[r2SCAN+rVV10] (101) surface of α-cristobalite SiO2 with 4.9 Q³ silanols/nm², band of the C-C stretch of CH3 bonded to C (mixed with the N-C stretch of CH2 bonded to C and N; the lower in wavenumber of 2 such; one mode per cell) at the reacting site after the step O-H* + Hf(NEtMe)4 → O-Hf(NEtMe)3* + HNEtMe, 1.6 nm² surface cell (remark: such values missed their lab check in r2SCAN+rVV10; the product may have lower forms): harmonic wavenumber = 889 cm-1, harmonic wavenumber with D in place of H = 736 cm-1
[r2SCAN+rVV10] Mo(110) (clean), band of the C-N stretch of NH bonded to C and two Mo (mixed with the bend of CH bonded to two C and two Mo; one mode per cell) at the reacting site after the step aniline → NHPh* + H* (aniline dissociates at a bond to H), 1.1 nm² surface cell (remark: such values missed their lab check in r2SCAN+rVV10; the product may have lower forms): harmonic wavenumber = 1203 cm-1